Relaxed structures from a DFT study of interstitial H in amorphous In-Ga-Zn oxide (In:Ga:Zn = 3:2:1)

They can include metastable forms and reference structures, such as a clean host or a free molecule. Learned potentials proposed many of the starting structures, and made any amorphous part.

A periodic cell (Ga24HIn36O102Zn12, charge -1), relaxed in r2SCAN:
175
Lattice="13.0706 0 0 0 13.0706 0 0 0 13.0706" pbc="T T T"
Ga 11.123 2.166 0.195
O 12.172 9.166 0.265
O 10.473 11.973 0.35
Ga 5.602 11.36 0.393
O 7.221 12.222 0.477
Zn 8.024 2.323 0.616
O 6.114 1.95 0.738
O 8.81 9.235 0.683
O 0.675 3.36 0.76
O 10.382 3.741 0.837
In 12.404 11.255 0.755
O 3.123 1.353 0.89
O 4.313 4.14 1.026
Ga 7.822 5.852 0.996
Zn 4.481 6.042 1.073
O 3.972 11.854 1.119
Zn 0.622 8.096 1.166
In 10.546 8.025 1.267
O 5.953 9.796 1.35
O 6.45 6.925 1.446
O 7.724 4.113 1.507
Ga 13.068 5.026 1.535
O 11.776 1.204 1.577
O 9.58 6.115 1.646
O 1.121 12.053 1.589
In 2.53 3.305 1.835
In 3.768 9.554 1.966
Ga 4.105 0.445 2.238
Ga 7.339 12.944 2.199
O 8.497 1.274 2.328
In 5.915 3.473 2.318
O 12.321 7.083 2.254
O 1.653 9.27 2.298
In 10.248 12.894 2.28
O 1.62 5.292 2.442
O 4.037 7.447 2.41
In 7.846 9.774 2.43
Ga 10.117 4.498 2.561
O 11.662 11.223 2.775
O 12.008 4.301 2.911
O 8.529 11.665 2.856
O 4.383 2.165 3.063
O 5.735 12.88 3.065
O 9.811 8.68 3.239
In 12.336 2.178 3.404
Zn 2.589 6.639 3.4
Ga 1.405 12.259 3.385
O 4.968 5.091 3.464
O 1.431 2.785 3.589
In 5.902 7.016 3.602
O 3.066 13.041 3.759
O 4.233 10.022 3.94
Ga 10.985 9.957 3.905
O 7.136 8.683 3.952
O 0.238 0.418 4.117
O 10.612 0.93 4.062
O 9.674 3.682 4.132
Ga 12.121 7.05 4.115
Ga 1.116 9.399 4.071
Zn 8.782 1.934 4.242
O 7.718 6.064 4.196
O 6.753 2.909 4.302
O 12.418 8.883 4.438
Zn 0.898 4.435 4.487
Ga 8.932 7.405 4.525
Ga 5.298 1.824 4.65
O 10.521 6.37 4.691
Zn 2.211 1.501 4.841
O 2.099 8.027 4.821
O 1.381 11.036 4.761
In 5.084 11.688 4.785
Ga 4.296 4.565 5.058
O 2.685 5.424 5.189
O 0.166 6.09 5.172
O 10.423 11.079 5.202
In 11.785 12.661 5.263
Zn 7.459 4.546 5.434
O 3.848 2.777 5.532
H 8.05 1.226 5.645
O 12.573 3.283 5.635
Zn 3.753 8.87 5.607
O 5.352 7.577 5.674
O 7.111 11.247 5.697
O 5.295 0.435 5.819
In 10.785 4.545 5.864
O 8.744 8.474 6.024
In 6.692 9.176 6.04
Ga 1.702 6.71 6.206
O 5.624 4.761 6.323
O 4.755 10.34 6.524
O 1.448 1.036 6.56
In 8.939 11.262 6.569
O 11.399 1.073 6.704
O 8.883 4.657 6.761
O 12.618 11.586 6.851
Ga 13.005 2.005 6.983
In 6.941 0.578 7.158
O 3.183 7.672 7.218
In 1.494 12.041 7.278
In 4.861 6.384 7.452
In 4.189 2.942 7.572
O 11.308 8.042 7.621
O 8.877 13.02 7.717
O 0.927 6.552 7.843
In 12.152 9.882 7.887
O 11.306 4.865 8.029
In 9.275 8.348 8.027
O 6.058 2.239 8.122
O 7.249 9.164 8.143
O 9.967 10.371 8.11
Ga 10.387 0.941 8.168
O 3.691 4.839 8.239
Ga 4.794 11.168 8.154
O 3.362 12.294 8.162
O 1.21 9.854 8.322
Zn 12.185 6.553 8.415
O 6.171 12.296 8.616
O 12.796 2.011 8.815
In 9.231 4.885 8.831
In 2.013 7.935 8.959
O 2.937 2.382 9.074
O 9.85 2.428 9.128
O 5.588 6.984 9.295
O 1.015 12.585 9.309
O 4.738 9.834 9.492
O 7.367 4.564 9.601
O 8.988 7.014 9.565
Ga 6.218 8.696 9.56
In 11.85 3.552 9.726
Ga 6.482 2.985 9.757
Zn 9.936 11.215 9.841
O 10.839 13.041 9.78
In 2.909 0.495 9.892
O 12.061 10.328 10.011
In 2.959 4.298 10.095
O 12.737 7.401 10.233
In 1.058 10.734 10.358
O 2.544 6.417 10.495
In 12.747 0.472 10.566
O 0.637 4.199 10.624
O 10.383 4.641 10.624
In 9.251 1.128 10.745
O 7.256 1.632 10.682
O 2.425 9.046 10.745
In 6.338 12.803 10.658
O 5.193 3.847 10.842
In 6.209 5.771 10.92
O 8.434 12.17 10.876
O 9.556 9.579 11.033
O 4.589 0.827 11.142
Ga 3.978 10.245 11.201
O 2.832 11.687 11.234
Ga 8.704 7.784 11.273
O 6.923 8.389 11.274
In 11.559 8.772 11.278
O 1.502 1.17 11.524
In 0.626 6.098 11.518
O 12.109 2.236 11.686
O 5.611 11.093 11.664
Ga 3.134 7.601 11.927
Ga 0.994 2.91 12.047
O 2.763 3.548 12.013
O 0.225 11.897 12.036
O 7.998 6.022 12.199
O 4.783 6.679 12.277
O 10.278 7.376 12.264
In 4.552 2.491 12.482
In 10.312 5.289 12.51
In 8.846 11.012 12.596
O 9.465 1.596 12.684
O 3.975 9.147 12.792
O 12.343 5.651 13.03
O 1.724 7.126 13.016
Zn 5.943 8.289 13.039
In 2.152 12.761 12.972

A periodic cell (Ga24HIn36O102Zn12, charge -1), relaxed in HSE06:
175
Lattice="13.0706 0 0 0 13.0706 0 0 0 13.0706" pbc="T T T"
Ga 11.106 2.18 0.196
O 12.154 9.176 0.258
Ga 5.592 11.349 0.399
O 10.459 11.996 0.357
O 7.215 12.197 0.489
Zn 8.005 2.316 0.617
O 6.094 1.948 0.726
O 0.704 3.358 0.749
O 8.825 9.258 0.706
In 12.376 11.259 0.738
O 10.386 3.77 0.827
O 3.12 1.341 0.892
O 4.287 4.124 1.042
Ga 7.824 5.837 0.978
Zn 4.49 6.028 1.067
Zn 0.612 8.102 1.148
O 3.967 11.843 1.126
In 10.536 8.03 1.274
O 6.449 6.901 1.437
O 5.954 9.786 1.352
O 7.684 4.106 1.477
Ga 0.022 5.007 1.517
O 11.729 1.24 1.601
O 1.086 12.05 1.567
O 9.567 6.118 1.651
In 2.524 3.282 1.849
In 3.787 9.536 1.983
Ga 4.093 0.426 2.245
O 12.303 7.095 2.238
Ga 7.335 12.921 2.201
O 8.486 1.251 2.322
In 5.901 3.458 2.313
O 1.684 9.237 2.288
In 10.244 12.89 2.298
O 1.628 5.291 2.435
O 4.059 7.436 2.422
In 7.843 9.767 2.439
Ga 10.149 4.52 2.556
O 11.634 11.214 2.754
O 12.03 4.297 2.893
O 8.524 11.651 2.856
O 4.394 2.144 3.071
O 5.731 12.857 3.062
O 9.822 8.67 3.252
In 12.301 2.18 3.427
Zn 2.599 6.636 3.405
Ga 1.374 12.269 3.36
O 4.984 5.074 3.473
O 1.414 2.789 3.593
In 5.92 6.99 3.598
O 3.017 13.066 3.73
O 7.16 8.643 3.94
O 4.261 10.038 3.94
Ga 10.99 9.956 3.907
Ga 1.122 9.391 4.049
O 0.207 0.421 4.107
O 10.595 0.909 4.082
O 9.715 3.674 4.11
Ga 12.121 7.05 4.097
Zn 8.775 1.952 4.218
O 7.725 6.042 4.201
O 6.756 2.894 4.297
O 12.425 8.877 4.412
Zn 0.886 4.446 4.467
Ga 8.939 7.381 4.516
Ga 5.308 1.807 4.652
O 10.535 6.348 4.683
O 1.347 11.034 4.705
Zn 2.198 1.494 4.831
O 2.119 8.043 4.823
In 5.182 11.653 4.794
Ga 4.298 4.556 5.059
O 0.192 6.112 5.143
O 2.696 5.425 5.194
O 10.441 11.072 5.219
In 11.795 12.652 5.274
O 3.87 2.767 5.545
Zn 7.442 4.549 5.458
O 12.539 3.288 5.642
Zn 3.782 8.88 5.601
O 7.163 11.16 5.644
H 8.031 1.261 5.695
O 5.365 7.571 5.673
O 5.344 0.408 5.807
In 10.763 4.539 5.869
O 8.736 8.39 6.043
In 6.726 9.128 6.046
Ga 1.712 6.727 6.192
O 5.61 4.775 6.33
O 4.79 10.345 6.531
O 1.427 1.048 6.556
In 8.947 11.305 6.566
O 11.407 1.042 6.723
O 8.884 4.625 6.776
O 12.652 11.572 6.844
Ga 12.986 2.013 6.984
In 6.943 0.644 7.193
O 3.198 7.675 7.222
In 1.486 12.086 7.32
In 4.855 6.387 7.456
In 4.171 2.954 7.579
O 11.311 8.08 7.639
O 8.872 13.04 7.715
O 0.922 6.61 7.822
In 12.161 9.902 7.909
O 11.297 4.88 8.035
In 9.285 8.37 8.03
O 6.038 2.277 8.127
O 7.259 9.158 8.145
O 9.957 10.393 8.102
Ga 10.392 0.941 8.184
Ga 4.798 11.181 8.151
O 3.353 12.292 8.189
O 3.694 4.841 8.25
Zn 12.184 6.574 8.41
O 1.207 9.866 8.354
O 6.167 12.323 8.606
O 12.778 2.025 8.813
In 9.234 4.904 8.839
In 2.027 7.956 8.945
O 2.933 2.385 9.074
O 9.858 2.417 9.146
O 5.605 6.983 9.287
O 1.011 12.602 9.335
O 4.759 9.855 9.498
O 7.381 4.568 9.613
O 9.005 7.03 9.557
Ga 6.222 8.698 9.556
In 11.844 3.558 9.728
Ga 6.487 2.997 9.767
Zn 9.923 11.212 9.848
O 10.837 13.041 9.794
In 2.906 0.508 9.911
O 12.068 10.315 10.024
In 2.952 4.303 10.091
O 12.698 7.384 10.255
In 1.057 10.743 10.368
O 2.534 6.424 10.478
In 12.738 0.476 10.585
O 7.26 1.613 10.636
O 0.632 4.201 10.629
O 10.385 4.643 10.625
In 6.332 12.801 10.649
In 9.246 1.12 10.748
O 2.436 9.05 10.734
O 5.21 3.852 10.855
In 6.207 5.771 10.915
O 8.428 12.17 10.894
O 4.592 0.838 11.127
O 9.559 9.581 11.053
Ga 3.977 10.253 11.202
Ga 8.701 7.779 11.268
O 6.928 8.399 11.268
In 11.548 8.769 11.284
O 2.818 11.686 11.254
O 1.497 1.164 11.533
In 0.63 6.103 11.504
O 12.113 2.232 11.698
O 5.594 11.119 11.669
Ga 3.132 7.606 11.915
Ga 1.001 2.909 12.039
O 2.772 3.533 11.983
O 0.205 11.902 12.029
O 7.987 6.035 12.186
O 4.774 6.672 12.266
O 10.267 7.377 12.278
In 4.542 2.486 12.481
In 10.343 5.301 12.501
In 8.848 11.018 12.611
O 9.455 1.635 12.663
O 3.985 9.143 12.782
O 12.366 5.64 13.022
O 1.714 7.138 12.988
Zn 5.937 8.276 13.034
In 2.139 12.758 12.98

A periodic cell (Ga24In36O102Zn12), relaxed in r2SCAN:
174
Lattice="13.0706 0 0 0 13.0706 0 0 0 13.0706" pbc="T T T"
Zn 5.916 8.25 0.019
In 2.152 12.788 -0.001
Ga 11.133 2.252 0.206
O 12.151 9.212 0.26
O 10.473 12.047 0.358
O 7.169 12.247 0.445
O 6.204 2.118 0.532
Ga 5.563 11.329 0.477
Zn 8.113 2.428 0.661
O 0.573 3.431 0.697
O 8.789 9.274 0.71
In 12.38 11.284 0.777
O 10.377 3.818 0.868
O 3.201 1.389 1.012
O 4.257 4.128 1.075
Ga 7.832 5.816 1.076
Zn 4.442 6.034 1.097
Zn 0.63 8.159 1.149
O 3.898 11.832 1.129
In 10.535 8.07 1.271
O 5.941 9.758 1.407
Ga 13.068 5.15 1.48
O 6.42 6.856 1.465
O 1.034 12.158 1.638
O 11.669 1.337 1.678
In 2.409 3.356 1.73
O 7.779 4.107 1.717
O 9.576 6.181 1.692
In 3.781 9.516 2.041
In 5.893 3.44 2.229
O 12.337 7.135 2.225
Ga 7.338 12.889 2.199
Ga 4.151 0.38 2.339
O 8.432 1.267 2.302
O 1.663 9.299 2.311
In 10.244 12.915 2.296
O 1.635 5.363 2.381
O 4.058 7.398 2.481
In 7.84 9.745 2.501
Ga 10.22 4.632 2.609
O 11.653 11.27 2.823
O 8.564 11.642 2.82
O 12.106 4.426 2.898
O 5.73 12.509 2.953
O 4.902 1.923 3.187
O 9.826 8.701 3.258
Zn 2.564 6.666 3.44
Ga 1.336 12.363 3.425
In 12.168 2.298 3.546
O 1.469 2.847 3.544
O 5.063 4.921 3.527
In 5.926 6.875 3.641
O 3.015 0.041 3.783
O 7.216 8.503 3.943
Ga 10.987 9.97 3.934
O 4.182 10.027 4.013
O 10.478 0.846 4.143
Zn 8.851 2.03 4.133
O 10.021 3.578 4.1
Ga 12.145 7.072 4.085
Ga 1.122 9.446 4.085
O 0.208 0.558 4.221
O 7.771 5.929 4.196
Zn 0.907 4.492 4.4
O 12.429 8.895 4.435
Ga 8.916 7.347 4.505
O 10.541 6.332 4.589
Zn 2.228 1.581 4.781
O 2.079 8.055 4.848
O 1.267 11.106 4.761
In 5.242 11.591 4.849
Ga 5.554 1.823 4.899
O 7.171 2.673 4.868
Ga 4.31 4.532 5.129
O 2.706 5.435 5.189
O 0.161 6.102 5.177
O 10.485 11.011 5.33
In 11.781 12.647 5.276
O 3.937 2.709 5.493
O 7.205 10.949 5.456
O 12.624 3.315 5.633
Zn 7.476 4.561 5.583
Zn 3.773 8.849 5.631
O 5.304 7.514 5.657
O 5.613 0.311 5.906
In 10.871 4.622 5.905
O 8.714 8.253 6.097
In 6.72 8.997 6.075
Ga 1.691 6.725 6.22
O 5.659 4.825 6.328
In 8.852 11.406 6.501
O 4.807 10.3 6.589
O 11.46 1.125 6.682
O 1.673 1.282 6.666
O 8.97 4.669 6.789
O 12.673 11.738 6.929
Ga 13.055 2.051 6.992
O 8.767 0.275 7.313
O 3.183 7.671 7.251
In 1.554 12.081 7.366
In 3.553 2.665 7.53
In 4.757 6.278 7.495
In 6.754 0.693 7.682
O 11.276 8.19 7.691
O 0.882 6.667 7.841
In 12.108 10.027 7.891
O 5.594 2.347 8.04
O 11.353 4.956 8.039
Ga 10.334 1.052 8.067
O 3.475 4.697 8.121
In 9.245 8.447 8.08
O 9.842 10.534 8.092
O 7.186 9.114 8.189
Ga 4.779 11.083 8.229
O 3.432 12.342 8.213
Zn 12.151 6.672 8.431
O 1.196 9.943 8.362
O 12.818 2.05 8.819
In 9.222 4.913 8.848
O 6.199 12.109 8.788
In 1.998 8.011 8.97
O 9.868 2.534 9.056
O 2.775 2.347 9.34
O 5.508 6.891 9.324
O 1.037 12.615 9.373
Ga 6.277 3.052 9.6
O 7.34 4.532 9.601
O 8.976 7.044 9.584
Ga 6.14 8.601 9.576
O 4.661 9.748 9.555
O 10.763 0.061 9.675
In 11.868 3.613 9.69
Zn 9.926 11.283 9.873
In 2.927 0.437 10.049
O 7.24 1.486 9.956
O 11.984 10.422 10.018
In 2.953 4.353 10.116
O 12.722 7.496 10.239
In 1.013 10.753 10.424
O 2.529 6.452 10.48
In 12.71 0.505 10.554
O 0.628 4.247 10.619
O 10.388 4.669 10.612
In 9.207 1.257 10.667
O 5.13 3.877 10.824
O 2.354 9.066 10.808
In 6.365 12.749 10.817
In 6.242 5.761 10.975
O 9.495 9.635 11.035
O 8.457 12.271 10.953
O 4.658 0.829 11.21
Ga 8.688 7.834 11.27
O 6.87 8.261 11.291
In 11.514 8.832 11.278
Ga 3.94 10.215 11.274
O 2.822 11.687 11.316
In 0.585 6.15 11.492
O 1.488 1.163 11.634
O 12.098 2.251 11.672
O 5.588 11.022 11.74
Ga 0.96 2.935 12.012
Ga 3.116 7.577 11.951
O 2.724 3.594 12.063
O 0.184 11.92 12.052
O 8.013 5.919 12.273
O 4.75 6.63 12.305
O 10.232 7.427 12.264
In 4.501 2.53 12.482
In 10.261 5.325 12.493
O 9.461 1.752 12.588
In 8.841 11.054 12.65
O 3.96 9.094 12.84
O 12.287 5.742 12.993
O 1.691 7.118 13.021
